tetragonal Zr$_2$AgAl intermetallic [P4/mmm, No. 123], neutral Al$_{\mathrm{i}}$, 32-atom supercell
functional: r²SCAN
maximum atomic displacement in the host lattice: 0.485 Å

tetragonal dititanium carbide [I4$_1$/amd, No. 141], Na$_{\mathrm{Ti}}$, 1 in every 16 substituted
functional: r2SCAN-L
density of states N(E) averaged over approximately E$_F$ ± 0.4 eV: 0.615 states/eV per atom